At the HSE06 ΔSCF on r2SCAN+rVV10 geometries level, a surface Hf atom (bonded to 6 O, and to N of the adsorbate; 1.8 Å below the adsorbate-free surface's top heavy atom) beside intact adsorbed MeNH2 on hydroxylated monoclinic HfO₂ (1̄11) facet with 2.3 terminal OH and 2.3 μ-OH groups per nm² (surface concentration Γ = 0.76 nm⁻²) (remark: its lab check passed, but had no case like this; less sure for a transition metal in a compound) shows a Hf 4f7/2 binding energy shift relative to the substrate peak of 0.09 eV.